{"formula": "Cs3 F2 H4 K3", "sg": "C2", "xc": "GGA-PBEsol", "remark": "doubtful: the cell and its end members may not have kept one structure", "ΔE_mix vs. Immm K3H2F and Immm Cs3H2F [meV atom⁻¹]": 19.48}
{"formula": "Mg2Ni3As", "sg": "R-3m", "case": "Cu substituting for Ni, 1 in 12", "xc": "AM05", "density of states within about 0.4 eV of the Fermi energy [states/eV per atom]": 0.502}
{"formula": "Fe4 Mn1 Ni1", "sg": "Amm2", "xc": "PET-OMat-S (machine-learned potential)", "G_Hill [GPa]": 67.77, "Young's modulus (Voigt–Reuss–Hill average) [GPa]": 170.7, "Hill-averaged Poisson ratio": 0.259, "longitudinal wave speed cL in a polycrystal [km s⁻¹]": 5.066, "S-wave velocity of the polycrystalline material [km s⁻¹]": 2.888, "elastic Debye temperature θD [K]": 423.6}
{"formula": "Ba1 In1 Mg1 Sr1", "sg": "F-43m", "case": "(110) surface, thickness t = 11.7 Å", "xc": "r²SCAN", "mean NN distance [Å]": 3.322, "slab thickness between the outermost nuclei [Å]": 10.40, "shortest interatomic contact [Å]": 3.119}
{"formula": "Pt1 S1 Se1", "sg": "P-3m1", "case": "two-dimensional (2D) nanosheet, layer number N = 1", "xc": "r²SCAN", "computed smallest direct gap [eV]": 1.915}
{"formula": "Ru5 Sc1 V4", "sg": "P4/mmm", "case": "(110) surface, thickness t = 6.4 Å", "xc": "HISS", "computed Eg [eV]": 0.0}
{"formula": "Fr4RbBr5", "sg": "Immm", "case": "(100) surface, 7.7 Å film", "xc": "HSEsol", "E_vac − E_VBM [eV]": 5.9}
{"formula": "C-type Lu2Si2O7", "case": "point defect Cu(Si), site fraction 1/6", "xc": "HSE", "ΔE_sub [eV]": 11.3}
{"formula": "Au1 Ba1 Mg2 Pt1", "sg": "I4mm", "case": "(100) surface, thickness t = 8.7 Å", "xc": "r2SCAN+D3(BJ)", "density of states within about 0.2 eV of the Fermi energy [states/eV per atom]": 0.402}
{"formula": "Hg2SeTe", "sg": "P-4m2", "case": "(100) surface, 11.2 Å film", "xc": "DFT-LDA", "computed Eg [eV]": 0.3}
{"formula": "Al2 Cu1 Ni1 Ru2", "sg": "P4mm", "case": "neutral point defect Ni(Al) (8-fold site), periodic cell with 24 atoms", "xc": "r2SCAN+rVV10", "density of states within about 0.4 eV of the Fermi energy [states/eV per atom]": 0.837}
{"formula": "Bi2 Ce1 Li3", "sg": "P-3m1", "xc": "MACE-MPA-0 (machine-learned potential)", "formation energy from the elements [eV/atom]": -0.7}
{"formula": "NiAu2Sn4", "sg": "C2/m", "xc": "SevenNet-0 (machine-learned potential)", "formation energy from the elements [eV/atom]": -0.2}
{"formula": "Al2 Co8 Mo1 Nb1", "sg": "P3m1", "case": "neutral point defect V(Co) (site 1 of 4), periodic cell with 36 atoms", "xc": "GGA-PBEsol", "remark": "doubtful", "density of states within about 0.4 eV of the Fermi energy [states/eV per atom]": 1.312, "spin polarisation in the vicinity of the Fermi level [%]": -3.52, "total magnetic moment per cell [μB]": 2.966, "largest local magnetic moment (spin contribution) [μB]": 1.079}
{"formula": "Ta1 V2 W3", "sg": "P4/mmm", "xc": "SevenNet-l3i5 (machine-learned potential)", "remark": "without LO-TO splitting", "highest optical phonon frequency at Γ [cm-1]": 240}
{"formula": "Al1 As1 S1 Zn1", "sg": "R3m", "xc": "PET-OMAD-S+D3(BJ) (machine-learned potential)", "G_Hill [GPa]": 34.34, "Young's modulus (Voigt–Reuss–Hill average) [GPa]": 89.36, "c11 [GPa]": 128.5, "c12 [GPa]": 51.52, "c13 [GPa]": 43.62, "c33 [GPa]": 139.0}
{"formula": "ordered PtS0.5Se1.5", "sg": "Cm", "case": "two-dimensional (2D) nanosheet, layer number N = 1", "xc": "rVV10", "remark": "doubtful", "E_vac − E_CBM [eV]": 4.8}
{"formula": "Cu3 Pt4 W1", "sg": "I4/mmm", "xc": "r2SCAN+SOC", "density of states within about 0.2 eV of the Fermi energy [states/eV per atom]": 0.429}
{"formula": "HfPt2Cu", "sg": "Pmmn", "xc": "MACE-MPA-0 (machine-learned potential)", "lowest optical phonon frequency at Γ (imaginary shown as negative) [cm-1]": 71.68}
{"formula": "B1 La1 N1 Rh1", "sg": "P4/nmm", "xc": "r²SCAN", "density of states within about 0.2 eV of the Fermi energy [states/eV per atom]": 0.204}
{"formula": "Ge1 Hf1 V1", "sg": "P4/nmm", "case": "(100) surface, thickness t = 3.7 Å", "xc": "r2SCAN+SOC", "density of states within about 0.2 eV of the Fermi energy [states/eV per atom]": 1.070}
{"formula": "HfTeSe4", "sg": "C2/m", "case": "sheet, 1 layer", "xc": "optB88-vdW", "directionally averaged hole effective mass (harmonic mean) [m0]": 0.250}
{"formula": "HfZr2MoC4", "sg": "R3m", "case": "(11-20) surface, 4.8 Å film", "xc": "r²SCAN", "mean NN distance [Å]": 2.157, "slab thickness between the outermost nuclei [Å]": 3.323, "shortest interatomic contact [Å]": 1.975}
{"formula": "Si4Ge3Sn", "sg": "Cmm2", "case": "B substituting for Si (next to 1 Ge, 2 Si and 1 Sn), 1 in 16", "xc": "DFT-LDA", "remark": "doubtful: it includes the strain energy of another functional's geometry", "ΔE_sub [eV]": 0.7}
{"formula": "awaruite (Ni3Fe)", "case": "(311) surface, thickness t = 4.2 Å", "xc": "GGA-PBEsol", "magnetic moment [μB/atom]": 1.3}
{"formula": "CaAu2Si2", "case": "(100) film, about 11 Å thick, with Ag for the outermost Au", "xc": "GGA-PBEsol", "electron work function [eV]": 4.3}
{"formula": "L1₂-ordered Pt3Ag", "case": "point defect Sc(Ag), site fraction 1/8", "xc": "r²SCAN", "ΔE_sub [eV]": -4.5}
{"formula": "ilmenite-type NiTiO3", "case": "point defect W(Ti), site fraction 1/8", "xc": "r²SCAN", "remark": "not the ground state; doubtful", "total magnetic moment per cell [μB]": 14, "largest local magnetic moment (spin contribution) [μB]": 1.651}
{"formula": "NbPt6In", "sg": "P4/mmm", "case": "neutral In vacancy, 32-atom cell", "xc": "r²SCAN", "mean outward displacement of first-shell atoms from the defect site [Å]": -0.046, "displacement d_max of the most displaced host atom [Å]": 0.049}
{"formula": "In1 S1 Sc2", "sg": "R-3m", "case": "(11-20) surface, thickness t = 7.1 Å", "xc": "HSE", "remark": "doubtful: it includes the strain energy of another functional's geometry", "E_surf [J m-2]": 1.2}
{"formula": "Al3 Pd2 Sc3 Si1", "sg": "P-62m", "xc": "GGA-PBEsol", "volume per atom [A^3/atom]": 17}
{"formula": "Ga3 Ni1 Rh2 Zr3", "sg": "P-62m", "xc": "PET-OMat-S (machine-learned potential)", "formation energy from the elements [eV/atom]": -0.8}